We ran r2SCAN+rVV10 on the silver telluride AgTe₃ [P4/mmm] and found that its formation energy per atom is 0.0 eV per atom.
When the cobalt gold oxide CoAuO₂ [R-3m] is calculated with r2SCAN+rVV10, the formation energy per atom is -1.0 eV per atom.
When the rubidium lanthanum sulfide RbLaS₂ [R-3m] is calculated with r²SCAN, the formation energy per atom is -2.2 eV per atom.
We ran r²SCAN on Ni2Pu3B2N3 [I4/mmm] and found that its formation energy per atom is -1.1 eV per atom.